Computed values

When MgGdPtGe2 in No. 119 is calculated with DFT-PBEsol, the bulk modulus B is 105 GPa.
We ran DFT-PBEsol on NbIrAgPt in No. 47 and found that its bulk modulus B is 248 GPa.